We ran r2SCAN+rVV10 on Ac2CdN2Br2 (C2/m) and found that its Cd 4d electron count per atom (filled states) is 9.9, its normalized first moment of the occupied Cd 4d projected density of states about the VBM is -7.50 eV, its Ac 6d electron count per atom (filled states) is 1.5, its normalized first moment of the occupied Ac 6d projected density of states about the VBM is -2.12 eV, its Ac 5f electron count per atom (filled states) is 0.5 and its normalized first moment of the occupied Ac 5f projected density of states about the VBM is -1.85 eV.
When La2IrGa10 (I4/mmm) is calculated with r²SCAN, the plasma frequency is 3.59 eV, the Fermi velocity v_F (rms) is 5.85 ×10⁵ m/s, the ρλ is 24.3 ×10⁻¹⁶ Ω m², the minimum unscreened plasma frequency is 2.73 eV, the maximum plasma energy ħω_p is 3.96 eV and the best-axis ρλ is 20.6 ×10⁻¹⁶ Ω m².
We ran r2SCAN+rVV10 on NiTeSe (Cm) and found that its real part of the dielectric function at 633 nm is -4.9 and its imaginary part of the dielectric constant at a wavelength of 633 nm is 22.
When cinnabar-type mercuric selenide (P3221) is calculated with GW (G0W0@r2SCAN), the calculated direct gap E_g^dir is 1.57 eV, the spectral weight of the quasiparticle peak at the VBM is 0.76, the quasiparticle weight at the conduction band minimum is 0.78, the bandgap calculated with spin–orbit coupling (SOC) is 1.47 eV and the calculated lowest direct energy gap with spin–orbit effects is 1.52 eV. When HgSe (F-43m) is measured, the band gap is 0.0 eV (zero-gap material).